First-principles data

## IrPt₃Si₄ (space group Pm, #6)
DFT-r2SCAN results
elastic stiffness C44: 113 GPa
elastic stiffness C55: 109 GPa
elastic stiffness C66: 65.7 GPa
elastic stiffness C15: 3.1 GPa
elastic stiffness C25: 1.4 GPa
elastic stiffness C35: 0.5 GPa

## TbPt₂Si₂ (space group I4/mmm, #139)
DFT-r2SCAN results
remark: elastically unstable
elastic stiffness C11: 226 GPa
elastic stiffness C12: 74.2 GPa
elastic stiffness C13: 148 GPa
elastic stiffness C33: 267 GPa
elastic stiffness C44: 74.8 GPa
elastic stiffness C66: -11.3 GPa

## Y5In2Te2 (space group Cmce)
r²SCAN+rVV10 results
elastic stiffness C11: 118 GPa
elastic stiffness C12: 40.0 GPa
elastic stiffness C13: 42.6 GPa
elastic stiffness C22: 115 GPa
elastic stiffness C23: 34.5 GPa
elastic stiffness C33: 110 GPa

## Ba₂Ca₂Bi₂S (space group I4/mmm, #139)
r²SCAN+rVV10 results
elastic stiffness C11: 87.7 GPa
elastic stiffness C12: 14.6 GPa
elastic stiffness C13: 11.3 GPa
elastic stiffness C33: 79.7 GPa
elastic stiffness C44: 16.3 GPa
elastic stiffness C66: 26.5 GPa

## Cs₂MnS₂ (space group Ibam, #72)
r²SCAN+rVV10 results
elastic stiffness C44: 0.9 GPa
elastic stiffness C55: 16.4 GPa
elastic stiffness C66: 2.3 GPa

## Y₄SiS₃ (space group I4/mmm, #139)
DFT-r2SCAN results
elastic stiffness C11: 217 GPa
elastic stiffness C12: 26.7 GPa
elastic stiffness C13: 26.3 GPa
elastic stiffness C33: 206 GPa
elastic stiffness C44: 42.7 GPa
elastic stiffness C66: 44.8 GPa

## VFeIrPt (space group Pmmm)
DFT-r2SCAN results
elastic stiffness C11: 384 GPa
elastic stiffness C12: 173 GPa
elastic stiffness C13: 168 GPa
elastic stiffness C22: 354 GPa
elastic stiffness C23: 185 GPa
elastic stiffness C33: 349 GPa

## hexagonal BaZrSe3 (space group P63/mmc)
r²SCAN+rVV10 results
remark: elastically unstable
elastic stiffness C11: 79.6 GPa
elastic stiffness C12: 30.9 GPa
elastic stiffness C13: 14.3 GPa
elastic stiffness C33: 102 GPa
elastic stiffness C44: -13.5 GPa

## LuZn12 (space group I4/mmm)
DFT-r2SCAN results
elastic stiffness C11: 199 GPa
elastic stiffness C12: 39.3 GPa
elastic stiffness C13: 61.7 GPa
elastic stiffness C33: 151 GPa
elastic stiffness C44: 64.8 GPa
elastic stiffness C66: 50.7 GPa

## Ba2InO (space group Cmcm)
r²SCAN+rVV10 results
remark: elastically unstable
elastic stiffness C44: 24.6 GPa
elastic stiffness C55: 28.0 GPa
elastic stiffness C66: -3.4 GPa

## Cs₃ZnI₅ (space group Pnma, #62)
r²SCAN+rVV10 results
elastic stiffness C44: 5.5 GPa
elastic stiffness C55: 7.0 GPa
elastic stiffness C66: 6.9 GPa

## Ba₂NiRhSn₄ (space group Amm2, #38)
DFT-r2SCAN results
elastic stiffness C44: 15.4 GPa
elastic stiffness C55: 23.4 GPa
elastic stiffness C66: 49.3 GPa